Crystal  Space group  Functional  Mean density of states in a window of roughly ±0.2 eV centred on EF [states/eV per atom]
CoMo2  No. 140  optB86b-vdW  1.103